[B3LYP] CsMg₂Hg₂As₃ (space group Pmmm): calculated band gap = 0.91 eV
[GGA-PBEsol] ZnSnAsP (space group I212121), +3.6% uniaxial strain along [100], other dimensions held (remark: doubtful: the gap is so narrow that the bands may be crossed or inverted): calculated band gap = 0.10 eV
[HSE] Fe6IrSi (space group R-3m), on the lattice of Fe6IrGa: calculated band gap = 0.00 eV
[MN15-L] GaAl₃P₂Sb₂ (space group Amm2), -3% axial strain in the [001] direction: calculated band gap = 0.90 eV
[r2SCAN+rVV10] Zr2TiCo3Cu6 (space group Fmmm), +1.6% biaxial strain in the (001) plane: calculated band gap = 0.00 eV
[rev-vdW-DF2] PSF3 (space group Pmn21), at 8 GPa: calculated band gap = 4.14 eV
[HSEsol] MnFe₂SiGe (space group Pmma): calculated band gap = 0.00 eV
[HSE06+D3(BJ)] In₂GaSe₂S (space group P3m1), +3.6% shear deformation between [1-100] and [0001]: calculated band gap = 1.36 eV